DFT (PBEsol) predicts that tetragonal ordered Cu2Cd0.875Zn0.125O4 (I-4) has a net magnetization of 0.0 μ_B/atom.

r2SCAN+rVV10 predicts that orthorhombic SSn (Pnma) has a net magnetization of 0.0 μ_B/atom.

DFT (r2SCAN) gives hexagonal As7C8SiTi16 (P-6m2) a net magnetization of 0.0 μ_B/atom.

r2SCANh gives monoclinic O48SnW12Zn11 (C2) a net magnetization of 0.0 μ_B/atom.